{"formula": "carbon atom replacing oxygen in a free-standing BiOCl monolayer", "xc": "r2SCAN+rVV10 + SOC", "remark": "such values missed their lab check", "transition level ε(2+/2−) measured from the VBM [eV]": 1.64, "transition level ε(2+/2−) measured down from the CBM [eV]": 1.21, "Fermi-level position of the +2/-2 charge-state transition, with the vacuum level as zero [eV]": -6.10}
{"formula": "the gas-phase reaction RuH2(PF3)4 → RuH(PF3)4 + H", "xc": "PBE0-D3(BJ)", "remark": "not checked against measurements", "BDE at 298 K [kJ/mol]": 302.9, "ΔS of reaction at T = 298 K and p = 1 bar [J/(mol K)]": 110}
{"formula": "silicon (111) surface with one Si–H bond per top-layer atom", "case": "reaction Si-H* + GaMe3 → Si-GaMe2* + CH4 (ligand exchange on a hydrogen-ended surface), 1.15 nm² supercell", "xc": "r2SCAN+rVV10", "remark": "its k-points omit Γ, so the gap may be too wide", "lowest unoccupied energy level of the product slab with respect to vacuum, without any gaseous by-product [eV]": -3.39}
{"formula": "atomistic model 3 of SiO₂ on the (001) surface of silicon", "case": "Si atom (bonded to 1 O at 1.66 Å and 3 Si at 2.36 to 2.41 Å; 0.8 Å into the Si from the interface) in a stack", "xc": "HSE06 ΔSCF", "remark": "atoms' shifts narrowly missed their lab check; one small model of the interface; the frozen core made Si's shifts 12% too large in test molecules", "ΔE_B(Si 2p) referenced to the average line position inside the silicon [eV]": 0.99}
{"formula": "monoclinic gallium(III) oxide", "case": "Co(Ga) defect, charge -1, spin 3/2, on the Ga site with 6 O at a mean 2.00 Å, about Cs symmetry, nucleus: Ga with 4 O at 1.84 Å, 3.44 Å from the atom with the most spin, mean of 2 alike", "xc": "r2SCAN on HSE06 geometries", "e²qQ/h for ⁶⁹Ga [MHz]": -15.3, "local spin population from Voronoi analysis [electrons]": 0.002}
{"formula": "amorphous mixed oxide of indium, gallium and zinc in the atomic proportions 2:1:2", "case": "O atom (neighbours Ga at 1.88 Å (which has 3 O), In at 2.17 Å (5 O), In at 2.18 Å (6 O), Zn at 2.44 Å (6 O); 3.19 Å from the defect) at an O vacancy holding one H (charge 0; as H on metal; the missing O was bonded to 3 In and 1 Ga; nearest metals Ga at 1.8 Å, In at 2.4 Å, In at 2.5 Å, In at 2.6 Å and Ga at 3.4 Å)", "xc": "HSE06 on r2SCAN geometries", "remark": "not checked against measurements; a learned potential made the glass; it may ionize in a larger cell; this form is never the stable one in HSE06", "A_iso(¹⁷O) [MHz]": -52.7, "smallest-magnitude ¹⁷O A-tensor principal component [MHz]": -41.3, "principal ¹⁷O hyperfine coupling constant of intermediate magnitude [MHz]": -42.0, "¹⁷O HFC tensor principal value of greatest magnitude [MHz]": -74.8}
{"formula": "amorphous InGaZnO4", "case": "Ga atom (bonded to 4 O; to 6 O without the defect; 2.38 Å from the defect) at an O vacancy (charge +2; the missing O was bonded to 2 In and 1 Ga; nearest metals Ga at 2.4 Å, In at 2.5 Å, In at 2.5 Å, Ga at 3.0 Å and Zn at 3.1 Å)", "xc": "r2SCAN", "remark": "not checked against measurements; a learned potential made the glass; without the cell's charged background, about 0.2 eV higher per unit of positive charge; with the core hole its sign may differ", "initial-state Ga 1s core-level binding energy shift relative to the Ga average in the defect-free film [eV]": 0.53, "Ga 1s BE shift (initial state only, same atom, defective minus pristine) [eV]": 0.37}
{"formula": "SiF₂ adsorption on Si-terminated MnP-type RhSi(011), axes ordered b < a < c", "xc": "detailed balance with unit sticking on rev-vdW-DF2", "remark": "this method missed its lab check on binding energies", "desorption rate constant at 200 °C, log10(k/s⁻¹)": -8.5, "desorption rate constant at 300 °C, log10(k/s⁻¹)": -4.1, "desorption rate constant at 400 °C, log10(k/s⁻¹)": -1.1}